Simulation summary

r2SCAN gives Cu in an interstitial position in monoclinic HfO2 (P2_1/c) (charge -1, atom: Hf with 7 O at 2.09 to 2.31 Å and 1 Cu at 2.54 Å, 2.5 Å from the defect) a ground-state Bader charge of Hf of 2.46 e and a defect-induced change in the Bader charge on hafnium of -0.20 e.
r²SCAN with HSE06 band edges predicts that substitutional Hf on the Ge site in α-quartz GeO2 (P3_121) (Δμi = 0 for all elements, relative to the elemental phases) (remark: not checked against measurements) has a formation energy with the Fermi level at midgap of -4.85 eV and a stable charge state q at midgap EF of 0.00 e.
r2SCAN predicts that H in an interstitial position in cubic BN (q = +1) has a distance between H and its nearest N neighbour of 1.01 Å, a distance between H and its nearest B neighbour of 1.40 Å, a d(H–N) for the 2nd closest N atom of 1.74 Å and an interatomic distance r(H–B) to the 2nd through 3rd closest B atoms of 1.87 Å.
HSE06 on r²SCAN+rVV10 geometries predicts that tetragonal (P42/nmc) HfO2 with Sn on 6.25% of the cation sites (stress-free, one quasi-random Hf30Sn2O64 cell) (remark: not checked against measurements) has a highest occupied level relative to that of the polar Pca2_1 phase, aligned at the anions of -0.09 eV and a conduction-band-minimum shift from the polar Pca21 phase's value, anion-aligned of 0.23 eV.
LAK on r²SCAN geometries gives an O atom (neighbours Ga at 1.86 Å (which has 4 O), Ga at 1.89 Å (4 O), Zn at 1.96 Å (4 O); 3.16 Å from the defect) at an O vacancy (charge +2; the missing O was bonded to 2 Ga and 1 Zn; nearest metals Zn at 2.7 Å, Ga at 2.7 Å, Ga at 3.1 Å, Zn at 3.7 Å and Ga at 3.8 Å) in amorphous Ga-Zn oxide (Ga:Zn = 1:1) (remark: such values missed their lab check; a learned potential made the glass; the sign means little, as η is near 1) a ¹⁷O quadrupole coupling constant (C_Q) of 5.92 MHz and a ηQ of 0.91.
rev-vdW-DF2 gives SiH2Cl2 on a TiN(111) slab whose next N layer is fully exchanged for O (undissociated, 1.08 molecules/nm²) (remark: not checked against measurements; an idealized termination) an adsorption energy, negative when adsorption is favourable of -0.31 eV.
r²SCAN ΔSCF on r²SCAN+rVV10 geometries predicts that a C atom (in C16H36MgN4; bonded to H, N and 2 C; one of 4 alike) of reacted bis(N,N'-diisopropylacetamidinato)magnesium (turned into C16H36MgN4 (with H2 from the slab, on O)) on α-cristobalite SiO2(101) with 4.9 single silanols per nm² (coverage 0.61 per nm²) (remark: not checked against measurements; other products may be lower) has a core-level C 1s binding-energy shift (relative to C bonded to H, N and 2 C in gaseous Mg(iPr-amd)2) of 1.02 eV, an initial-state part of the C 1s shift (relative to C bonded to H, N and 2 C in gaseous Mg(iPr-amd)2) of 1.59 eV and a final-state (screening) part of the C 1s shift (relative to C bonded to H, N and 2 C in gaseous Mg(iPr-amd)2) of -0.57 eV.
r²SCAN+rVV10 gives the band of the bend of OH bonded to three Mg (the higher in wavenumber of 2 such; 4 modes per cell) at the reacting site after the step O-H* + HfCl4 → O-HfCl3* + HCl on hydroxylated MgO(111), with 13.1 bridging OH per nm² (cell covering 0.9 square nanometres) (remark: such values missed their lab check in r2SCAN+rVV10; the product may have lower forms) an intensity-weighted mean harmonic frequency of 745 1/cm and a harmonic vibrational frequency upon H-to-D isotopic substitution of 558 1/cm.
r²SCAN with half a core hole gives an O atom (neighbours Ga at 1.83 Å (which has 4 O), Ga at 1.90 Å (4 O), Zn at 2.08 Å (4 O); 2.48 Å from the defect) at an O vacancy (charge +2; the missing O was bonded to 1 In, 2 Ga and 1 Zn; nearest metals Ga at 2.4 Å, Zn at 2.5 Å, In at 2.5 Å, Ga at 2.8 Å and Ga at 3.6 Å) in amorphous In-Ga-Zn oxide (In:Ga:Zn = 1:2:1) (1 eV broadening, energy scale calibrated to ZnO's measured peak) (remark: such values missed their lab check; a learned potential made the glass) an O K-edge absorption threshold (taken at a cross-section of 0.25 Mb) of 532.57 eV, a centroid energy of the O K-edge absorption spectrum between 528 and 548 eV of 538.72 eV, an energy position of peak 1 of 2 in the O K-edge X-ray absorption near-edge structure of 536.3 eV and a position of the 2nd of 2 oxygen K-edge absorption peaks of 544.5 eV.
RPBE on rescaled r²SCAN geometries predicts that migration of the H interstitial in hexagonal TaB2 (P6/mmm) (remark: not checked against measurements; the real crystal is probably full of vacancies, unlike this ideal one) has an Em (3D diffusion, without ZPE) of 1.12 eV and a ZPE-corrected 3D migration barrier (ZPE from r2SCAN) of 1.11 eV.
r²SCAN+rVV10//rev-vdW-DF2 predicts that the reaction Ti(N(CH3)2)2Cl* → Ti(N(CH3)2)2* + Cl* on Al-terminated γ-TiAl(110) (remark: the same calculation in rev-vdW-DF2 missed its lab check; the energy of spin polarization is rev-vdW-DF2's; the slab's lower magnetic state isn't used) has an energy barrier for the surface reaction from the adsorbed initial state of 0.65 eV.
r2SCAN gives a Ga atom (bonded to 4 O at 1.80 to 1.88 Å) (the lower in coupling of 2 such) in amorphous oxide with a metal composition of In:Ga:Zn = 1:3:2 (non-defective cell, melt-quench realization 5) (remark: such values missed their lab check; a learned potential made the glass) a ⁷¹Ga quadrupole coupling constant (C_Q) of -17.3 MHz and a ηQ of 0.38.
PBE0-D3(BJ)//ωB97X-D3(BJ) gives the gas-phase dissociation GaMe2(NH2) → GaMe2 + NH2 (remark: not checked against measurements) a bond cleavage energy at 0 K of 3.85 eV.
r²SCAN+rVV10 on rescaled rev-vdW-DF2 geometries gives H migration (inward) at C54 TiSi2(111) (Si termination) (axes a < b < c, 1.5 H atoms/nm², from its most stable site up to 2.15 Å deep to that 2.15 to 4.3 Å deep) (remark: not checked against measurements; the clean surface is partly reconstructed) an energy barrier for the entire pathway, neglecting zero-point vibrational energy of 0.54 eV.
a mean-field microkinetic model on optB88-vdW//rev-vdW-DF2 (worse than guessing on published processes) gives thermal ALD of TaSi2 on Si-terminated TaSi2(10-12) from TaCp(CO)4, then SiH3N(CH3)2 (doses: 10 Pa for 2 s then 100 Pa for 10 s, with 5 s purges) (remark: this model missed its lab check; the model has no sink for the precursor's carbon, so any that stays limits growth; saturation is unsure, as dense layers rebuild the surface; no growth of TaSi2, with solid SiC favoured; that may be false, as this functional puts deposition too far uphill) a net Si GPC at 200 °C of 0.00 atoms/nm², a net Ta GPC at 200 °C of 0.00 atoms/nm², a net Si GPC at 300 °C of 0.00 atoms/nm², a net Ta GPC at 300 °C of 0.00 atoms/nm², a net Si GPC at 400 °C of 0.00 atoms/nm² and a net Ta GPC at 400 °C of 0.00 atoms/nm².
ωB97M-V//ωB97X-D3(BJ) predicts that gaseous TaH2F2 (name: difluorodihydridotantalum) (remark: a ground state's spin is unsure) has a Ta 5d contribution to the orbital occupied by the extra electron at the optimized anion geometry of 77 %, a Ta 6s contribution to the orbital occupied by the extra electron at the optimized anion geometry of 20 % and an RMS radius of the excess-electron orbital in the relaxed anion of 1.7 Å.
rev-vdW-DF2 predicts that the band of the O-H stretch of hydrogen-bonded OH2 bonded to Al (the 3rd highest in wavenumber of 6 such; one mode per cell) on AlN(0001) with 0.75 ML OH and 0.25 ML H2O on the top-layer Al atoms (cell covering 1.0 square nanometres) (remark: the slab has an unscreened polarization field) has a band position (harmonic approximation) of 2825 1/cm.
r²SCAN+rVV10 gives single Cr atom on freestanding GaSe monolayer with one Se vacancy in the top Se layer (at the top of the penetration barrier) (remark: the highest hop lies on one face, not in the crossing) a structural deformation energy of the sheet of 1.17 eV.
HSE06 predicts that cubic SrTl (Pm-3m) (r2SCAN-optimized geometry) has a Sharvin conductance per unit area through the (001) plane of 0.462 ×10¹⁵ S/m², a Sharvin conductance per unit area through the (110) plane of 0.565 ×10¹⁵ S/m² and a Sharvin conductance per unit area through the (111) plane of 0.618 ×10¹⁵ S/m².
RPBE on rescaled r²SCAN geometries gives migration of the N interstitial in cubic RuAl (Pm-3m) (remark: not checked against measurements) an Em (3D diffusion, without ZPE) of 1.70 eV and a ZPE-corrected 3D migration barrier (ZPE from r2SCAN) of 1.67 eV.
r²SCAN (VASP) gives N on As's site at the antiphase boundary on (110) in GaAs (F-43m) (after sliding sideways from the ideal structure, charge 0, relative to its site in the bulk) (remark: not checked against measurements; the reference site may not be converged) a segregation energy at a site with 1 arsenic and 3 gallium neighbours, 1.1 Å from the fault centre of 0.384 eV, a relative energy of the site adjacent to 4 gallium atoms at a distance of 3.0 Å from the middle of the fault of -0.190 eV, a relative energy of the site adjacent to 4 gallium atoms at a distance of 5.0 Å from the middle of the fault of -0.004 eV and a relative energy of the site adjacent to 4 gallium atoms at a distance of 7.0 Å from the middle of the fault of -0.083 eV.
r²SCAN+rVV10 gives wurtzite Al0.67Sc0.33N co-doped with Ca (2.08% of cation sites) and Ti (2.08% of cation sites) (fully relaxed, single Al30Sc16TiCaN48 SQS, single domain) a clamped-ion piezoelectric coefficient e33 of -0.51 C/m2, an internal-relaxation part of the piezoelectric stress coefficient e33 of 3.14 C/m2 and a C33 (clamped-ion) of 355 GPa.
PBEsol ΔSCF on r²SCAN+rVV10 geometries predicts that a C atom (in C2H5Zn; bonded to 2 H, C and Zn) of the adsorbed product of the step O-H* + ZnEt2 → O-ZnEt* + C2H6 on hydroxyl-terminated wurtzite ZnO(0001) with bridging OH at a surface density of 5.6 nm⁻² (surface coverage 0.92 nm⁻²) (remark: not checked against measurements; the slab has an unscreened polarization field; the product may have lower forms) has a core-level C 1s binding-energy shift (relative to C bonded to 2 H, C and Zn in gaseous ZnEt2) of -2.32 eV.
rev-vdW-DF2 gives the elementary step Ta(CH3)2Cl(ad) → Ta(CH3)Cl(ad) + CH3(ad) on ε-TaN(10-11) terminated by N atoms a TS Ta···C distance (bond cleavage) of 3.08 Å, an imaginary frequency of the transition state (magnitude, rigid slab) of 93 1/cm, a net adsorbate charge at the transition state from Bader analysis of 0.09 e and an E_ZPE(TS) − E_ZPE(IS) of -0.03 eV.